Within r2SCAN+rVV10, Pm-3m SrTiO3(100) on I-4 ZnAl2Se4(100) is found to have a W$_{sep}$ of 0.284 J/m², a d$_{min}$ (film–substrate) of 3.18 Å and an interfacial dipole of -0.482 eV. Within r2SCAN+rVV10, P21/c MoO2(010) on Fm-3m Pt(111), fit 2 is found to have a W$_{sep}$ of 1.99 J/m², a d$_{min}$ (film–substrate) of 2.02 Å and a work function difference (MoO$_{2}$ minus Pt) of 0.283 eV. P-421c Pd4Se(110) on P-6m2 WC(10-11) was studied in r2SCAN+rVV10, where its W$_{sep}$ equals 4.63 J/m², its d$_{min}$ (film–substrate) equals 2.08 Å and its work function difference (Pd$_{4}$Se minus WC) equals 0.394 eV. Within r2SCAN+rVV10, MgO(100) (Fm$\bar{3}$m)/CaMg$_{2}$As$_{2}$(10$\bar{1}$1) (P$\bar{3}$m1) is found to have a W$_{sep}$ of 0.534 J/m², a d$_{min}$ (film–substrate) of 2.10 Å and an interfacial dipole of -0.902 eV. Pm-3m BaMoO3(100) on P213 CoSi(100) was studied in r2SCAN+rVV10, where its W$_{sep}$ equals 2.03 J/m², its d$_{min}$ (film–substrate) equals 1.81 Å and its work function difference (BaMoO$_{3}$ minus CoSi) equals -1.55 eV. SrSn(010) (Cmcm)/MgO(100) (Fm$\bar{3}$m) was studied in r2SCAN+rVV10 (remark: this method failed a lab check: work of separation), where its W$_{sep}$ equals 0.465 J/m². Within r2SCAN+rVV10, P63/mmc V2AlC(0001) on Pmmn Cu3Al(001) is found to have a W$_{sep}$ of 4.31 J/m², a d$_{min}$ (film–substrate) of 2.51 Å and a work function difference (V$_{2}$AlC minus Cu$_{3}$Al) of 0.0736 eV. Within r2SCAN+rVV10, TiH$_{2}$(101) (I4/mmm)/Ru(0001) (P6$_{3}$/mmc) is found to have a W$_{sep}$ of 3.86 J/m², a d$_{min}$ (film–substrate) of 1.83 Å and a work function difference (TiH$_{2}$ minus Ru) of -1.01 eV. Within r2SCAN+rVV10, Co(100) (Fm$\bar{3}$m)/Ni(100) (Fm$\bar{3}$m), fit 2 is found to have a W$_{sep}$ of 5.70 J/m², a d$_{min}$ (film–substrate) of 2.45 Å and a work function difference (Co minus Ni) of -0.572 eV. Within r2SCAN+rVV10, Dy$_{2}$O$_{2}$Te(102) (I4/mmm)/InSe(0001) (P$\bar{6}$m2) is found to have a W$_{sep}$ of 0.362 J/m², a d$_{min}$ (film–substrate) of 3.24 Å and an interfacial dipole of -0.366 eV. P4/mbm V3B2(100) on P63/mmc Sr(10-11) was studied in r2SCAN+rVV10, where its W$_{sep}$ equals 1.89 J/m², its d$_{min}$ (film–substrate) equals 2.73 Å and its work function difference (V$_{3}$B$_{2}$ minus Sr) equals 1.61 eV. TaB$_{2}$(0001) (P6/mmm)/Sr$_{3}$V$_{2}$O$_{8}$(01$\bar{1}$5) (R$\bar{3}$m), fit 2 was studied in r2SCAN+rVV10 (remark: this method failed a lab check: work of separation), where its W$_{sep}$ equals 1.89 J/m². Li(110) (Im$\bar{3}$m)/Pd$_{2}$Ge(10$\bar{1}$1) (P$\bar{6}$2m), fit 4 was studied in r2SCAN+rVV10, where its W$_{sep}$ equals 2.26 J/m², its d$_{min}$ (film–substrate) equals 2.38 Å and its work function difference (Li minus Pd$_{2}$Ge) equals -1.26 eV. Within r2SCAN+rVV10, GaSe(0001) (P$\bar{6}$m2)/MoO$_{3}$(100) (Pnma) is found to have a W$_{sep}$ of 0.179 J/m², a d$_{min}$ (film–substrate) of 3.17 Å and an interfacial dipole of -1.25 eV. Within r2SCAN+rVV10, VN(100) (Fm$\bar{3}$m)/Bi$_{2}$Te$_{2}$S(0001) (R$\bar{3}$m) (remark: this method failed a lab check: work of separation) is found to have a W$_{sep}$ of 0.476 J/m². Within r2SCAN+rVV10, Mg$_{2}$Si(110) (Fm$\bar{3}$m)/CdTe(110) (F$\bar{4}$3m) is found to have a W$_{sep}$ of 1.23 J/m², a d$_{min}$ (film–substrate) of 2.60 Å and an interfacial dipole of -0.328 eV.